According to r2SCAN, interstitial H near the Si3N4/GaN(1-100) interface (0.8 Å into the amorphous Si3N4 from interface 2, bonded to 1 N at charge +1, bonded to 1 Ga + 1 Si at charge -1) (remark: one site in one model; one charge is only metastable; the same calculation in HSE06 missed its lab check) has a transition level above valence band of GaN (+1/0) of 4.33 eV and a transition level above valence band of GaN (+1/-1) of 2.78 eV.
At the TASK level, a Ga vacancy near the interface of HfO2 on GaN(0001) (6.1 Å into the GaN from interface 1, the Ga face, (0001), of GaN against HfO2, at a site bonded to 4 N) (remark: one site in one model; the defect moves or rebonds away from this site; the same calculation in HSE06 missed its lab check) shows a transition level above valence band of GaN (+3/0) of 0.30 eV.
At the TASK level, an O vacancy near the interface of SiO2 on GaN(1-100) (1.5 Å into the amorphous SiO2 from interface 1, at a site bonded to 2 Si) (remark: one site in one model; one charge is only metastable; the defect moves or rebonds away from this site; a nearby site is lower; a lower state of another sort isn't counted; the same calculation in HSE06 missed its lab check) shows a transition level above valence band of GaN (+2/+1) of 3.90 eV.
At the HSE06 level, interstitial O near the Al2O3/GaN(0001) interface (2.2 Å into the GaN from interface 1, the Ga face, (0001), of GaN against Al2O3, bonded to 4 Ga at charge +2, bonded to 3 Ga at charge -2) (remark: one site in one model; one charge is only metastable; this method missed its lab check) shows a transition level above valence band of GaN (0/-1) of 3.39 eV, a transition level below conduction band of GaN (0/-1) of -0.18 eV, a transition level above valence band of amorphous Al2O3 (0/-1) of 3.79 eV and a transition level below conduction band of amorphous Al2O3 (0/-1) of 1.64 eV.